{"formula": "gas-phase reaction Ru(EtCp)(dmpd) + SiH(NH2)3 → RuH(dmpd) + Si(NH2)3(cyclo[C(CH2CH3)CHCHCHCH])", "case": "second reactant: a molecular model of a hydride on nitride; surface modeled: silicon nitride; dmpd: 2,4-dimethylpentadienyl", "xc": "transition-state theory with Eckart tunneling on ωB97M-V//ωB97X-D3(BJ)", "remark": "not checked against measurements; in ωB97M-V at 300 °C it's limited by the products' separation, so only an upper bound; another of the model's groups binds in the highest saddle, which may lie too low", "log₁₀ reaction probability per collision (100 °C, high-pressure limit)": -40.0, "log₁₀ reaction probability per collision (200 °C, high-pressure limit)": -31.2, "log₁₀ reaction probability per collision (300 °C, high-pressure limit)": -25.5, "log₁₀ reaction probability per collision (400 °C, high-pressure limit)": -22.1}
{"formula": "gas-phase addition pathway from WOF4 + H2O to W(OH)2F4", "xc": "transition-state theory with Eckart tunneling on ωB97M-V//ωB97X-D3(BJ) (ωB97X-V for some structures)", "remark": "not checked against measurements; may be far slower at low pressure", "log₁₀ reaction probability per collision (100 °C, high-pressure limit)": -13.2, "log₁₀ reaction probability per collision (200 °C, high-pressure limit)": -11.4, "log₁₀ reaction probability per collision (300 °C, high-pressure limit)": -10.2, "log₁₀ reaction probability per collision (400 °C, high-pressure limit)": -9.2}